Formula & System & Functional & Remark & Result \\
\hline
single gas-phase pair of neutral K and Rh atoms & lowest electronic state found, relative to the separate atoms & scalar-relativistic PBE0 & not checked against measurements & interaction energy (2 Å apart) 0.050 eV; interaction energy (2.2 Å apart) -0.456 eV \\
single gas-phase pair of neutral Cr and Hg atoms & lowest electronic state found, relative to the separate atoms & scalar-relativistic ωB97M-V & not checked against measurements & interaction energy (0.3 Å apart) 10600.5 eV; interaction energy (0.35 Å apart) 7054.0 eV; interaction energy (0.4 Å apart) 4804.5 eV; interaction energy (0.45 Å apart) 3382.4 eV; interaction energy (0.5 Å apart) 2451.1 eV; interaction energy (0.6 Å apart) 1347.0 eV \\
single gas-phase pair of neutral Rb and Hf atoms & lowest electronic state found, relative to the separate atoms & scalar-relativistic r2SCAN & not checked against measurements; lacks spin-orbit coupling, which matters here & interaction energy (1.8 Å apart) 10.06 eV; interaction energy (2 Å apart) 4.806 eV; interaction energy (2.2 Å apart) 2.287 eV; interaction energy (2.4 Å apart) 1.024 eV; interaction energy (2.6 Å apart) 0.341 eV; interaction energy (2.8 Å apart) -0.042 eV \\
single gas-phase pair of neutral Mg and Kr atoms & lowest electronic state found, relative to the separate atoms & scalar-relativistic Hartree-Fock & not checked against measurements & interaction energy (1.8 Å apart) 6.388 eV; interaction energy (2 Å apart) 3.618 eV; interaction energy (2.2 Å apart) 2.215 eV; interaction energy (2.4 Å apart) 1.449 eV; interaction energy (2.6 Å apart) 0.986 eV; interaction energy (2.8 Å apart) 0.682 eV \\
an isolated pair of neutral Sc and Ba atoms & lowest electronic state found, relative to the separate atoms & scalar-relativistic MP2 & not checked against measurements & interaction energy (0.9 Å apart) 273.9 eV; interaction energy (1 Å apart) 185.8 eV; interaction energy (1.1 Å apart) 124.4 eV; interaction energy (1.2 Å apart) 85.15 eV; interaction energy (1.3 Å apart) 59.04 eV; interaction energy (1.4 Å apart) 41.43 eV \\
an isolated pair of neutral Sr and Te atoms & lowest electronic state found, relative to the separate atoms & scalar-relativistic Hartree-Fock & not checked against measurements & interaction energy (0.7 Å apart) 1006.7 eV; interaction energy (0.8 Å apart) 610.9 eV; interaction energy (0.9 Å apart) 386.3 eV; interaction energy (1 Å apart) 255.9 eV; interaction energy (1.1 Å apart) 175.6 eV; interaction energy (1.2 Å apart) 122.8 eV \\
single gas-phase pair of neutral Cd and Ir atoms & lowest electronic state found, relative to the separate atoms & scalar-relativistic r2SCAN & not checked against measurements & interaction energy (0.4 Å apart) 8181.6 eV; interaction energy (0.45 Å apart) 5669.1 eV; interaction energy (0.5 Å apart) 4049.5 eV; interaction energy (0.6 Å apart) 2218.2 eV; interaction energy (0.7 Å apart) 1271.6 eV; interaction energy (0.8 Å apart) 744.1 eV \\
single gas-phase pair of neutral Cd and Tl atoms & lowest electronic state found, relative to the separate atoms & scalar-relativistic MP2 & not checked against measurements & interaction energy (0.9 Å apart) 520.0 eV; interaction energy (1 Å apart) 332.8 eV; interaction energy (1.1 Å apart) 217.2 eV \\
single gas-phase pair of neutral Na and Ta atoms & lowest electronic state found, relative to the separate atoms & scalar-relativistic ωB97M-V & not checked against measurements; lacks spin-orbit coupling, which matters here & interaction energy (0.9 Å apart) 140.7 eV; interaction energy (1 Å apart) 92.98 eV; interaction energy (1.1 Å apart) 62.55 eV; interaction energy (1.2 Å apart) 41.79 eV; interaction energy (1.3 Å apart) 27.64 eV; interaction energy (1.4 Å apart) 18.46 eV \\
single gas-phase pair of neutral Ga and Pd atoms & lowest electronic state found, relative to the separate atoms & scalar-relativistic r2SCAN & not checked against measurements & interaction energy (0.7 Å apart) 642.9 eV; interaction energy (0.8 Å apart) 390.4 eV; interaction energy (0.9 Å apart) 244.3 eV; interaction energy (1 Å apart) 154.6 eV; interaction energy (1.1 Å apart) 97.34 eV; interaction energy (1.2 Å apart) 59.69 eV \\
single gas-phase pair of neutral Na and Sn atoms & lowest electronic state found, relative to the separate atoms & scalar-relativistic MP2 & not checked against measurements & interaction energy (2 Å apart) 1.442 eV; interaction energy (2.2 Å apart) 0.018 eV; interaction energy (2.4 Å apart) -0.744 eV \\
single gas-phase pair of neutral Be and Sc atoms & lowest electronic state found, relative to the separate atoms & scalar-relativistic r2SCAN & not checked against measurements & interaction energy (1.3 Å apart) 6.911 eV; interaction energy (1.4 Å apart) 4.973 eV; interaction energy (1.5 Å apart) 3.596 eV; interaction energy (1.6 Å apart) 2.549 eV; interaction energy (1.8 Å apart) 1.001 eV; interaction energy (2 Å apart) -0.158 eV \\
an isolated pair of neutral O and Pd atoms & lowest electronic state found, relative to the separate atoms & scalar-relativistic ωB97M-V & not checked against measurements & interaction energy (1.1 Å apart) 24.97 eV; interaction energy (1.2 Å apart) 13.57 eV; interaction energy (1.3 Å apart) 6.622 eV; interaction energy (1.4 Å apart) 2.430 eV; interaction energy (1.5 Å apart) -0.009 eV; interaction energy (1.6 Å apart) -1.312 eV \\
an isolated pair of neutral Zn and Nb atoms & lowest electronic state found, relative to the separate atoms & scalar-relativistic PBE0 & not checked against measurements & interaction energy (1.3 Å apart) 36.34 eV; interaction energy (1.4 Å apart) 24.34 eV; interaction energy (1.5 Å apart) 16.37 eV; interaction energy (1.6 Å apart) 10.97 eV; interaction energy (1.8 Å apart) 4.726 eV; interaction energy (2 Å apart) 1.755 eV \\
isolated neutral Mg–Mg diatomic system & lowest electronic state found, relative to the separate atoms & scalar-relativistic ωB97M-V & not checked against measurements & interaction energy (1.4 Å apart) 12.90 eV; interaction energy (1.5 Å apart) 10.36 eV; interaction energy (1.6 Å apart) 8.407 eV; interaction energy (1.8 Å apart) 5.574 eV; interaction energy (2 Å apart) 3.465 eV; interaction energy (2.2 Å apart) 2.096 eV \\
single gas-phase pair of neutral Sr and Sn atoms & lowest electronic state found, relative to the separate atoms & scalar-relativistic r2SCAN & not checked against measurements & interaction energy (0.7 Å apart) 961.6 eV; interaction energy (0.8 Å apart) 580.6 eV; interaction energy (0.9 Å apart) 359.2 eV; interaction energy (1 Å apart) 231.4 eV; interaction energy (1.1 Å apart) 154.3 eV; interaction energy (1.2 Å apart) 105.3 eV \\
single gas-phase pair of neutral Ti and Rb atoms & lowest electronic state found, relative to the separate atoms & scalar-relativistic r2SCAN & not checked against measurements; r2SCAN's free Ti atom has a configuration that isn't the lowest in CCSD(T) & interaction energy (1.6 Å apart) 12.85 eV; interaction energy (1.8 Å apart) 5.901 eV; interaction energy (2 Å apart) 2.692 eV; interaction energy (2.2 Å apart) 1.207 eV; interaction energy (2.4 Å apart) 0.454 eV; interaction energy (2.6 Å apart) 0.005 eV \\
single gas-phase pair of neutral Cl and Ir atoms & lowest electronic state found, relative to the separate atoms & scalar-relativistic PBE0 & not checked against measurements & interaction energy (0.7 Å apart) 584.7 eV; interaction energy (0.8 Å apart) 352.7 eV; interaction energy (0.9 Å apart) 213.7 eV \\
single gas-phase pair of neutral O and Ca atoms & lowest electronic state found, relative to the separate atoms & scalar-relativistic ωB97M-V & not checked against measurements & interaction energy (0.1 Å apart) 11715.6 eV; interaction energy (0.125 Å apart) 8218.5 eV; interaction energy (0.15 Å apart) 6052.4 eV; interaction energy (0.2 Å apart) 3553.9 eV; interaction energy (0.25 Å apart) 2228.6 eV; interaction energy (0.3 Å apart) 1477.7 eV \\
single gas-phase pair of neutral K and V atoms & lowest electronic state found, relative to the separate atoms & scalar-relativistic r2SCAN & not checked against measurements; r2SCAN's free V atom has a configuration that isn't the lowest in CCSD(T) & interaction energy (1.4 Å apart) 15.99 eV; interaction energy (1.5 Å apart) 10.65 eV; interaction energy (1.6 Å apart) 7.086 eV; interaction energy (1.8 Å apart) 3.220 eV; interaction energy (2 Å apart) 1.505 eV; interaction energy (2.2 Å apart) 0.666 eV \\
an isolated pair of neutral Tc atoms & lowest electronic state found, relative to the separate atoms & scalar-relativistic MP2 & not checked against measurements; less sure, as one determinant describes the pair poorly; far from CCSD(T), as second order isn't enough & interaction energy (1.5 Å apart) 3.363 eV \\
single gas-phase pair of neutral Cr and Pb atoms & lowest electronic state found, relative to the separate atoms & scalar-relativistic MP2 & not checked against measurements; lacks spin-orbit coupling, which matters here & interaction energy (1.6 Å apart) 16.54 eV; interaction energy (1.8 Å apart) 6.736 eV; interaction energy (2 Å apart) 2.375 eV; interaction energy (2.2 Å apart) 0.296 eV; interaction energy (2.4 Å apart) -0.629 eV \\
single gas-phase pair of neutral Ag and Sb atoms & lowest electronic state found, relative to the separate atoms & scalar-relativistic ωB97M-V & not checked against measurements & interaction energy (0.35 Å apart) 9035.6 eV; interaction energy (0.4 Å apart) 6254.9 eV; interaction energy (0.45 Å apart) 4534.7 eV; interaction energy (0.5 Å apart) 3379.6 eV; interaction energy (0.6 Å apart) 1924.2 eV; interaction energy (0.7 Å apart) 1109.3 eV \\
an isolated pair of neutral Ar and Lu atoms & lowest electronic state found, relative to the separate atoms & scalar-relativistic r2SCAN & not checked against measurements & interaction energy (0.3 Å apart) 7448.3 eV; interaction energy (0.35 Å apart) 4967.8 eV; interaction energy (0.4 Å apart) 3434.5 eV; interaction energy (0.45 Å apart) 2414.7 eV; interaction energy (0.5 Å apart) 1723.3 eV; interaction energy (0.6 Å apart) 937.6 eV \\
an isolated pair of neutral Be and Cs atoms & lowest electronic state found, relative to the separate atoms & scalar-relativistic CCSD(T) & not checked against measurements & interaction energy (2.6 Å apart) 0.840 eV; interaction energy (2.8 Å apart) 0.548 eV; interaction energy (3 Å apart) 0.340 eV; interaction energy (3.25 Å apart) 0.105 eV \\
single gas-phase pair of neutral H and Re atoms & lowest electronic state found, relative to the separate atoms & scalar-relativistic MP2 & not checked against measurements; lacks spin-orbit coupling, which matters here & interaction energy (1 Å apart) 7.437 eV; interaction energy (1.1 Å apart) 3.415 eV; interaction energy (1.2 Å apart) 0.938 eV; interaction energy (1.3 Å apart) -0.514 eV; interaction energy (1.4 Å apart) -1.262 eV \\
an isolated pair of neutral He and Ca atoms & lowest electronic state found, relative to the separate atoms & scalar-relativistic CCSD(T) & not checked against measurements & interaction energy (0.6 Å apart) 81.74 eV; interaction energy (0.7 Å apart) 53.58 eV; interaction energy (0.8 Å apart) 37.12 eV; interaction energy (0.9 Å apart) 26.33 eV; interaction energy (1 Å apart) 18.67 eV; interaction energy (1.1 Å apart) 13.11 eV \\
single gas-phase pair of neutral S and Cr atoms & lowest electronic state found, relative to the separate atoms & scalar-relativistic PBE0 & not checked against measurements & interaction energy (0.2 Å apart) 7413.1 eV; interaction energy (0.25 Å apart) 4749.9 eV; interaction energy (0.3 Å apart) 3120.0 eV; interaction energy (0.35 Å apart) 2120.0 eV; interaction energy (0.4 Å apart) 1496.5 eV; interaction energy (0.45 Å apart) 1083.5 eV \\
an isolated pair of neutral Ne and V atoms & lowest electronic state found, relative to the separate atoms & scalar-relativistic ωB97M-V & not checked against measurements & interaction energy (0.9 Å apart) 69.27 eV; interaction energy (1 Å apart) 46.36 eV; interaction energy (1.1 Å apart) 30.30 eV; interaction energy (1.2 Å apart) 19.32 eV; interaction energy (1.3 Å apart) 12.19 eV; interaction energy (1.4 Å apart) 7.695 eV \\
single gas-phase pair of neutral B and Zn atoms & lowest electronic state found, relative to the separate atoms & scalar-relativistic CCSD(T) & not checked against measurements & interaction energy (0.1 Å apart) 10546.6 eV; interaction energy (0.125 Å apart) 7329.2 eV; interaction energy (0.15 Å apart) 5314.2 eV; interaction energy (0.2 Å apart) 3018.2 eV; interaction energy (0.25 Å apart) 1856.3 eV; interaction energy (0.3 Å apart) 1222.8 eV \\
single gas-phase pair of neutral Ge and Se atoms & lowest electronic state found, relative to the separate atoms & scalar-relativistic ωB97M-V & not checked against measurements & interaction energy (1.2 Å apart) 45.61 eV; interaction energy (1.3 Å apart) 27.87 eV; interaction energy (1.4 Å apart) 15.97 eV; interaction energy (1.5 Å apart) 7.995 eV; interaction energy (1.6 Å apart) 2.710 eV; interaction energy (1.8 Å apart) -2.837 eV \\
single gas-phase pair of neutral Cl and Ni atoms & lowest electronic state found, relative to the separate atoms & scalar-relativistic PBE0 & not checked against measurements & interaction energy (0.5 Å apart) 909.4 eV; interaction energy (0.6 Å apart) 509.9 eV; interaction energy (0.7 Å apart) 277.3 eV; interaction energy (0.8 Å apart) 156.0 eV; interaction energy (0.9 Å apart) 92.16 eV; interaction energy (1 Å apart) 56.63 eV \\